Calculated properties

| formula | space group | system | functional | calculated direct gap Eg,dir [eV] |
|---|---|---|---|---|
| SrMgNI | P-6m2 | - | DFT-PBEsol | 1.541 |
| YZnPO | R-3m, #166 | [1-100]–[11-20] shear strain: +4.5% | DFT (LDA) | 1.214 |
| ZrSnTe4 | I-4, #82 | lattice parameters set to TiSnTe4 values | DFT-HSE06 | 1.196 |
| ordered AlP0.5Sb0.5 | Pmn21, #31 | - | DFT-HSE06 | 1.134 |
| Pb2MgI6 | P-31m, #162 | - | GW (G0W0@r2SCAN) | 3.798 |
| Y2AlGaN4 | C2/m | - | LDA (VWN) | 1.595 |
| TiRu2Ge | Fm-3m, #225 | - | DFT-HSE06 | 0.932 |
| PtCl3I | C2/m, #12 | (001)-plane biaxial strain: -1.2% | LC-ωPBE+SOC | 6.141 |